r2SCAN+rVV10 gives Mn incorporated on the Co sublattice in ZrCo4Pd [F-43m] (1-in-16 replacement) a density of states N(E) averaged over approximately E_F ± 0.4 eV of 0.869 states/eV per atom, a spin polarization around the Fermi energy of -59.68 %, a total spin moment m_s of the cell of 26.45 μ_B and a maximum local spin moment of 3.306 μ_B.
r2SCAN+rVV10 predicts that Zn incorporated on the Mn sublattice in HMnOCl [Cmc21] (1-in-8 replacement) has a total spin moment m_s of the cell of 5 μ_B and a maximum local spin moment of 4.384 μ_B.
PBEsol gives B incorporated on the O sublattice in La3GaO [Pm-3m] (1-in-8 replacement) (remark: doubtful) a substitution energy of 7.3 eV.
ωB97X predicts that SrMg5SeS5 [P1] (remark: doubtful: it includes the strain energy of another functional's geometry) has a ΔE_mix vs. C2/m SrMg5Se6 and C2/m SrMg5S6 of 7.127 meV per atom.